Task: estimate the hybrid DFT (HSE06) result for CuAg3 (P6_3/mmc, No. 194).
Answer: computed E_gap 0.0 eV

Q: What does GW (G0W0@HSE06) give for Be2Cd2SeTe3 (Fmm2)?
A: The computed E_gap is 2.5 eV.

Task: estimate the hybrid DFT (HSE06) result for GaHg2AgTe4 (I-42m, No. 121) (using the AgCd2GaTe4 cell parameters).
Answer: computed E_gap 0.6 eV

Task: estimate the hybrid DFT (HSE06) result for Ti4CN3 (Cmmm, No. 65).
Answer: computed E_gap 0.0 eV

Q: What does hybrid DFT (HSE06) give for Al3Cu2W3 (P3m1, No. 156)?
A: The computed E_gap is 0.0 eV.

Task: estimate the optPBE-vdW result for Al2PAs (P-4m2, No. 115).
Answer: computed E_gap 1.4 eV

Q: What does SOGGA11-X give for Ca2Pb3O8 (C2/m) (at 15 GPa)?
A: The computed E_gap is 4.8 eV.

Task: estimate the DD-RSH-CAM result for CsRbTlInO4 (P2/m).
Answer: computed E_gap 3.4 eV